LiCl (P6_3mc, no. 186); Boltzmann equation in r2SCAN+rVV10; mean width of the phonons, as a share of their frequency, at 300 K by the Boltzmann equation in r2SCAN: 2.31 %
Na3GeTe3 (P2_1/c, no. 14); Boltzmann equation in r2SCAN; mean width of the phonons, as a share of their frequency, at 300 K by the Boltzmann equation in r2SCAN: 15.83 %
In6Se7 (P2_1/m, no. 11); Boltzmann equation in r2SCAN; mean width of the phonons, as a share of their frequency, at 300 K by the Boltzmann equation in r2SCAN: 8.97 %
Tl3BS3 (P2_1/m, no. 11); Boltzmann equation in r2SCAN; mean width of the phonons, as a share of their frequency, at 300 K by the Boltzmann equation in r2SCAN: 17.43 %
elpasolite Cs2KInF6 (Fm-3m); Boltzmann equation in r2SCAN; mean width of the phonons, as a share of their frequency, at 300 K by the Boltzmann equation in r2SCAN: 35.77 %
Ag2NiF6 (P2_1/c, no. 14), temperature: 300; Boltzmann equation in r2SCAN; mean width of the phonons, as a share of their frequency, at 300 K by the Boltzmann equation in r2SCAN: 5.68 %; share of the lattice thermal conductivity that is tunnelling between modes at 300 K by the Boltzmann equation in r2SCAN: 29.16 %
BaAg2F4 (Pnma, no. 62), temperature: 300, grain: 20; Boltzmann equation in r2SCAN; mean width of the phonons, as a share of their frequency, at 300 K by the Boltzmann equation in r2SCAN: 12.31 %
Ca4ZnO5 (I4); Boltzmann equation in r2SCAN; mean width of the phonons, as a share of their frequency, at 300 K by the Boltzmann equation in r2SCAN: 11.60 %
luzonite Cu3AsS4, temperature: 300; Boltzmann equation in r2SCAN+rVV10; mean width of the phonons, as a share of their frequency, at 300 K by the Boltzmann equation in r2SCAN: 2.55 %; share of the lattice thermal conductivity that is tunnelling between modes at 300 K by the Boltzmann equation in r2SCAN: 3.37 %
Pr3GaTe2 (C2/m, no. 12), temperature: 300; Boltzmann equation in r2SCAN+rVV10; mean width of the phonons, as a share of their frequency, at 300 K by the Boltzmann equation in r2SCAN: 0.50 %; share of the lattice thermal conductivity that is tunnelling between modes at 300 K by the Boltzmann equation in r2SCAN: 3.00 %
PbBi2S4 (Pnma, no. 62); Boltzmann equation in r2SCAN; mean width of the phonons, as a share of their frequency, at 300 K by the Boltzmann equation in r2SCAN: 11.00 %
CsTlTe5 (Cmcm, no. 63); Boltzmann equation in r2SCAN+rVV10; mean width of the phonons, as a share of their frequency, at 300 K by the Boltzmann equation in r2SCAN: 9.50 %
TiMoN2 (P6_3/mmc, no. 194), temperature: 300; Boltzmann equation in r2SCAN; mean width of the phonons, as a share of their frequency, at 300 K by the Boltzmann equation in r2SCAN: 0.60 %; share of the lattice thermal conductivity that is tunnelling between modes at 300 K by the Boltzmann equation in r2SCAN: 0.38 %
Li2BeI4 (Pnma, no. 62), temperature: 300; Boltzmann equation in r2SCAN+rVV10; mean width of the phonons, as a share of their frequency, at 300 K by the Boltzmann equation in r2SCAN: 18.12 %
Gd2O3 (Ia-3, no. 206), temperature: 300; Boltzmann equation in r2SCAN; mean width of the phonons, as a share of their frequency, at 300 K by the Boltzmann equation in r2SCAN: 1.53 %
K2AgTaTe4 (Fddd, no. 70); Boltzmann equation in r2SCAN+rVV10; mean width of the phonons, as a share of their frequency, at 300 K by the Boltzmann equation in r2SCAN: 11.93 %
tetragonal TiSnO3; Boltzmann equation in r2SCAN; mean width of the phonons, as a share of their frequency, at 300 K by the Boltzmann equation in r2SCAN: 10.90 %
CaZrGe2O7 (C2, no. 5); Boltzmann equation in r2SCAN; mean width of the phonons, as a share of their frequency, at 300 K by the Boltzmann equation in r2SCAN: 11.75 %
Ag2HgSnTeS3 (Cm); Boltzmann equation in r2SCAN; mean width of the phonons, as a share of their frequency, at 300 K by the Boltzmann equation in r2SCAN: 9.50 %
Ba(BF4)F (Pmn2_1, no. 31); Boltzmann equation in r2SCAN; mean width of the phonons, as a share of their frequency, at 300 K by the Boltzmann equation in r2SCAN: 19.34 %
LaBiSe (P4/nmm), temperature: 300, grain: 20; Boltzmann equation in r2SCAN; mean width of the phonons, as a share of their frequency, at 300 K by the Boltzmann equation in r2SCAN: 1.41 %; share of the lattice thermal conductivity that is tunnelling between modes at 300 K by the Boltzmann equation in r2SCAN: 2.93 %